Computed values

Sc2FeAg (P4/mmm) by HSE06 -> DOS near EF (about ±0.2 eV) 0.370 states/eV per atom, average vF 6.374 10⁵ m/s
Cd2STe (I-42d), neutral Cd interstitial, 40-atom cell, from the pure elements by LDA (remark: doubtful: it includes the strain energy of another functional's geometry) -> formation energy 1.6 eV